DFT results

transition-state theory on optB88-vdW//r2SCAN+rVV10 (no better than guessing on published processes) run on bare (100) face of TiN vs. amorphous Al₂O₃ with 7.2 OH per nm², initial uptake of Mo(C6H6)2 after the inhibitor aniline (100 Pa; a full layer wherever it stays), precursor gas at 10 Pa (remark: r2SCAN+rVV10 missed its lab check on sticking probabilities; first steps on ideal surfaces, not a film's selectivity; one patch of a glass that a learned potential made; the slab has a lower form; this approach missed its lab check on selectivity; uptake on TiN(100) is rough) finished: log10 of the uptake rate on TiN(100) over that on Al2O3 (150 °C) = -34.3